Simulation summary

DFT-PBEsol run on 3-atom Ru cluster on the bare IrO2(110) surface, unreacted with the surface (remark: the same calculation in r2SCAN+rVV10 missed its lab check; the thin slab distorts) finished: energy of the heaped or upright form less the flat-lying form = 0.78 eV
PBE0-D3(BJ)//ωB97X-D3(BJ) run on gaseous Ga(SiH3)3, name: tris(silyl)gallium (remark: not checked against measurements) finished: IE_v = 8.89 eV, IE_ad = 8.10 eV, vertical first electron affinity = 1.18 eV, adiabatic electron affinity (EA_a) = 1.48 eV, vertical electron detachment energy of the anion = 1.98 eV